Formula, Symmetry, Method, Result
BaIrSn, "P2_1/c, monoclinic", DFT (r2SCAN), "ħω_p 1.90 eV; √⟨v_F²⟩ 2.88 ×10⁵ m/s; ρλ 42.0 ×10⁻¹⁶ Ω m²; smallest principal plasma frequency 1.52 eV; ωp,max 2.22 eV; ρ0λ along the best axis 32.3 ×10⁻¹⁶ Ω m²"
LaAl2Ge2, "I4/mmm, tetragonal", DFT (r2SCAN), "ħω_p 4.89 eV; √⟨v_F²⟩ 7.07 ×10⁵ m/s; ρλ 15.2 ×10⁻¹⁶ Ω m²; smallest principal plasma frequency 4.08 eV; ωp,max 6.20 eV; ρ0λ along the best axis 9.90 ×10⁻¹⁶ Ω m²"
Sc3IrC4, "Immm, orthorhombic", DFT (r2SCAN), "ħω_p 3.64 eV; √⟨v_F²⟩ 4.56 ×10⁵ m/s; ρλ 18.3 ×10⁻¹⁶ Ω m²; smallest principal plasma frequency 1.61 eV; ωp,max 4.65 eV; ρ0λ along the best axis 10.4 ×10⁻¹⁶ Ω m²"
Mn4AuZnN2, "Amm2, orthorhombic", DFT (r2SCAN), "ħω_p 2.86 eV; √⟨v_F²⟩ 4.05 ×10⁵ m/s; ρλ 26.7 ×10⁻¹⁶ Ω m²; smallest principal plasma frequency 1.35 eV; ωp,max 3.98 eV; ρ0λ along the best axis 13.9 ×10⁻¹⁶ Ω m²"
CaAg3O4, Pm-3n, DFT (r2SCAN), ħω_p 2.97 eV; √⟨v_F²⟩ 3.63 ×10⁵ m/s; ρλ 20.6 ×10⁻¹⁶ Ω m²
Y2IrSi2, "C2/m, monoclinic", DFT (r2SCAN), "ħω_p 2.33 eV; √⟨v_F²⟩ 3.36 ×10⁵ m/s; ρλ 32.5 ×10⁻¹⁶ Ω m²; smallest principal plasma frequency 1.92 eV; ωp,max 2.62 eV; ρ0λ along the best axis 24.3 ×10⁻¹⁶ Ω m²"
Fe6AlSi, "P4/mmm, tetragonal", DFT (r2SCAN), "ħω_p 5.64 eV; √⟨v_F²⟩ 4.77 ×10⁵ m/s; ρλ 9.35 ×10⁻¹⁶ Ω m²; smallest principal plasma frequency 5.30 eV; ωp,max 5.81 eV; ρ0λ along the best axis 9.08 ×10⁻¹⁶ Ω m²"
Ti4CrTc5, P4/mmm, DFT (r2SCAN), "ħω_p 5.54 eV; √⟨v_F²⟩ 4.69 ×10⁵ m/s; ρλ 8.53 ×10⁻¹⁶ Ω m²; smallest principal plasma frequency 4.37 eV; ωp,max 6.05 eV; ρ0λ along the best axis 7.42 ×10⁻¹⁶ Ω m²"